Computed values

At the r²SCAN+SOC level, an Y₄CuIn(010) slab (No. 11) (10.4 Å thick layer) (remark: doubtful: it includes the strain energy of another functional's geometry) shows a surface energy per unit area of 1.19 J/m^2. At the PBEsol level, the (0001) surface of Mn3Co (P63/mmc) (5.8 Å film) (remark: doubtful) shows a surface energy per unit area of 3.30 J/m^2. According to SevenNet-l3i5 (machine-learned potential), a Ni₂CuAl(100) slab (No. 119) (3.6 Å thick layer) has a surface energy per unit area of 1.90 J/m^2. According to r²SCAN, a Ba₂MgAu₆Al(101̄0) slab (No. 166) (7.9 Å thick layer) has a surface energy per unit area of 0.72 J/m^2. At the optB88-vdW level, a SrMn₂F₆(101̄1) slab (No. 162) (7.0 Å thick layer) (remark: doubtful: it includes the strain energy of another functional's geometry) shows a surface energy per unit area of 0.66 J/m^2. At the r²SCAN level, a Hf₃RhCo₂Al₃(101̄0) slab (No. 189) (11.9 Å thick layer) shows a surface energy per unit area of 2.37 J/m^2. At the PBEsol level, a Fe₂CoGe(110) slab (No. 216) (6.0 Å thick layer) shows a surface energy per unit area of 2.20 J/m^2. According to r²SCAN+rVV10, a MgPbS₂(100) slab (No. 12) (5.6 Å thick layer) (remark: doubtful: it includes the strain energy of another functional's geometry) has a surface energy per unit area of 0.32 J/m^2. At the HSE12s level, a CrFeSb₄(110) slab (No. 10) (8.3 Å thick layer) (remark: doubtful: it includes the strain energy of another functional's geometry) shows a surface energy per unit area of 0.04 J/m^2. At the HSE12s level, a KNa₂P(110) slab (No. 225) (12.7 Å thick layer) (remark: doubtful: it includes the strain energy of another functional's geometry) shows a surface energy per unit area of 0.43 J/m^2. At the PBEsol level, an ordered In₀.₂Ga₀.₈As(100) slab (No. 119) (4.1 Å thick layer) shows a surface energy per unit area of 0.54 J/m^2. According to PBEsol, a HoRu₂Si₂(100) slab (No. 139) (4.1 Å thick layer) has a surface energy per unit area of 2.34 J/m^2.